Simulation summary

Q: What does ωB97X-D3(BJ) give for gaseous Cu(acac)(C2H4)⁺ (doublet, cation of: (acetylacetonato)(ethylene)copper)?
A: The Hirshfeld charge on Cu is 0.47 e, the net charge on the acac moiety from Hirshfeld population analysis is 0.41 e, the total Hirshfeld charge of the C2H4 fragment is 0.12 e, the Hirshfeld spin density on Cu is 0.02, the Hirshfeld spin population on the acetylacetonato ligand is 0.98 and the Hirshfeld spin population on the ethylene ligand is 0.00.

Task: estimate the ωB97M-V//ωB97X-D3(BJ) result for gas-phase bond cleavage in SnHBr⁻ yielding SnH + Br⁻ (remark: not checked against measurements).
Answer: ΔE of dissociation at 0 K 1.47 eV

Task: estimate the ωB97M-V//r²SCAN+rVV10 result for Si₂H₆ precursor or reactant on an unpassivated monoclinic HfO₂(-111) surface (not dissociated, surface concentration 0.76E14 cm-2) (remark: not checked against measurements; at best metastable, as a reacted form is lower in r2SCAN+rVV10).
Answer: adsorption energy E_ads (negative = exothermic) -1.14 eV

Task: estimate the HSE06 on r²SCAN+rVV10 geometries result for wurtzite GaN with 33.3% Sc on the cation sublattice, the Sc atoms occupying only every other basal plane (σ = 0, Ga₃₂Sc₁₆N₄₈ cell, uniform +P → layered hexagonal → −P switching).
Answer: calculated E_gap (at the transition state) 2.05 eV

Q: What does RPBE give for O/Co(0001) at 0.25 ML coverage (remark: the added element's arrangement is assumed)?
A: The work function Φ is 5.34 eV.

Q: What does r²SCAN+rVV10 give for a freestanding ZrO₂ membrane with (100) faces and 10 cation layers, derived from the tetragonal P42/nmc polymorph (indexed with a = 3.6 Å, b = 3.6 Å, c = 5.2 Å, no adsorbates) (remark: not checked against measurements)?
A: The parent bulk phase energy with the monoclinic (P21/c) bulk set to zero is 60.9 meV per cation.

Q: What does CCSD(T)//ωB97X-D3(BJ) give for the gas-phase dissociative ionization e⁻ + Br2 → Br⁺ + Br + 2 e⁻ (parent molecule: bromine)?
A: The minimum energy thermochemically required for the reaction at 0 K is 13.51 eV.

Q: What does LDA give for Be-doped rock-salt MgO (1 Be replacing Mg in 16 formula units) ((001) film clamped to the lattice of TiN, space group Cm, pseudocubic axes a ≤ b, single domain at 0 K and fixed strain) (remark: the same calculation in r2SCAN+rVV10 missed its lab check; r2SCAN+rVV10 misses the rise in permittivity seen in real (Be,Mg)O films)?
A: The lowest principal static dielectric constant is 9.40, the intermediate principal static dielectric constant is 10.2 and the maximum principal static relative permittivity is 10.7.